Calculated properties

Within revTPSS, monoclinic WO2 is found to have a W spin magnetic moment ms of 0.00 μB.

WCl4 [C2/m, monoclinic] was studied in revPBE+D3, where its W spin magnetic moment ms equals 0.00 μB.

Td-WTe2 was studied in revTPSS, where its W spin magnetic moment ms equals 0.00 μB.